First-principles data

When the reaction Si* + 2 BBr3(g) → [2 B in Si's place, with 2 Br adsorbed]* + SiBr4(g) at a top Si atom (originally bonded to 4 O) on amorphous SiO2 at a free-OH density of 1.4 nm⁻² (1.45 nm² cell) is calculated with HSE06-D3(BJ)//r2SCAN+rVV10 (remark: not checked against measurements; a state may be metastable; another Si also takes a fifth neighbour, which the equation doesn't show; one patch of a glass that a learned potential made; the site is in a strained three-membered ring; the surface is metastable, as it has a lower form), the ΔE_rxn of the conversion is -3.57 eV.

When the reaction Ti* + NbCl5(g) → [1 Nb in Ti's place, with 1 Cl adsorbed]* + TiCl4(g) at a top Ti atom (originally bonded to 5 O) on bare TiO2 anatase (101) (1.55 nm² cell) is calculated with ωB97M-V//r2SCAN+rVV10 (remark: not checked against measurements), the ΔE_rxn of the conversion is -1.01 eV.